DFT results

When PtAl3 (Pm-3m) is calculated with DFT (LDA), the density of states within about 0.2 eV of the Fermi level is 0.433 states/eV per atom and the mean Fermi velocity is 6.898 10⁵ m/s.
When NbMo₆ (R3̄m, no. 166) is calculated with DFT-HSE06, the density of states within about 0.2 eV of the Fermi level is 0.363 states/eV per atom.
When In₅GaP₆ (C222, no. 21) is calculated with DFT-PBEsol, the theoretical smallest direct gap is 0.694 eV.
We ran DFT (LDA) on chalcopyrite magnesium germanium arsenide and found that its theoretical band gap is 0.7 eV.
We ran DFT-HSE06 on LaYSeP (R3m, no. 160) and found that its lowest optical phonon at the zone centre (negative if imaginary) is 119.1 cm⁻¹.
We ran DFT-PBEsol on Mg₂AuGaSe₄ (I4̄2m, no. 121) (at a pressure of 8 GPa) (remark: without LO-TO splitting) and found that its top optical phonon is 346 cm⁻¹.
When Cs₃RbAu₂P₂ (Pm, no. 6) (under biaxial strain of +1.5% in the (001) plane) is calculated with r2SCAN+SOC, the theoretical band gap is 1.0 eV.
We ran BEEF-vdW on MgAu₂SnSSe₃ (Cm, no. 8) and found that its energy of formation is -0.4 eV per atom.
We ran HISS on monteponite (cadmium(II) oxide) (under biaxial strain of +1.2% in the (001) plane) and found that its lowest optical phonon at the zone centre (negative if imaginary) is 223.3 cm⁻¹.
Measurements on W2N (Fm-3m) find a formation enthalpy of -17.2 kcal/mol, or -0.249 eV/atom (298 K). When ditungsten nitride (P6₃/mmc, no. 194) is calculated with DFT-r2SCAN, the energy of formation is -0.2 eV per atom.
We ran PET-MAD-S 1.6 (machine-learned potential) on Sr₂RuGa (R3m, no. 160) (under biaxial strain of -1.5% in the (0001) plane) and found that its volume is 32 Å³ per atom.
We ran LDA+U on SnVAsO₆ (P312, no. 149) (remark: not the ground state) and found that its net moment is 0.2 μB per atom.
When ScMnFe3Co (R3m) is calculated with DFT-PBEsol, the energy of formation is -0.1 eV per atom.
When Ca₃Ag₂Zn₂P₄ (P3̄m1, no. 164) is calculated with DFT-HSE06, the elastic constant C44 is 35.33 GPa, the Poisson's ratio (Hill average) is 0.252, the longitudinal speed of sound in a polycrystal is 5.282 km/s, the transverse speed of sound in a polycrystal is 3.042 km/s and the elastic Debye temperature is 367.6 K.
When InGa2N2As (P3m1) (+3.6% biaxial strain in the (10-10) plane) is calculated with SevenNet-l3i5 (machine-learned potential), the volume is 17 Å³ per atom.
We ran SevenNet-0 (machine-learned potential) on IrCu₃ (Pm3̄m, no. 221) and found that its lowest optical phonon at the zone centre (negative if imaginary) is 129.1 cm⁻¹.
We ran r2SCAN+D3(BJ) on BiAsSe₃ (R3m, no. 160) and found that its mean electron mass is 0.22 electron masses.
When TiMo₂VSi₄ (Pmm2, no. 25) is calculated with PET-MAD-S 1.6 (machine-learned potential), the bulk modulus is 173 GPa.
When LaAg₂Al₂ (I4/mmm, no. 139) (at a pressure of 3 GPa) is calculated with DFT-HSE06, the lowest optical phonon at the zone centre (negative if imaginary) is 64.11 cm⁻¹.
We ran DFT-PBEsol on In4PN2Sb (Pm) (remark: without LO-TO splitting) and found that its top optical phonon is 489 cm⁻¹.
When RbScGeCl6 (P312) (-2.25% biaxial strain in the (10-10) plane, other dimensions held) is calculated with DFT-r2SCAN (remark: doubtful: two programs disagree under PBEsol), the energy relative to the unstrained cell is 3.664 meV/atom.
When TlLiMg3O4 (Cm) is calculated with MACE-MPA-0 (machine-learned potential), the volume is 13 Å³ per atom.
We ran HSEsol on BaCuGaGe₂ (I4̄m2, no. 119) (in the unit cell of BaAgGaGe₂) and found that its density of states within about 0.2 eV of the Fermi level is 0.249 states/eV per atom.
We ran DFT-r2SCAN on NiCo2Si3 (P4/mmm) (on the lattice of RuCo2Si3) and found that its density of states within about 0.2 eV of the Fermi level is 0.635 states/eV per atom.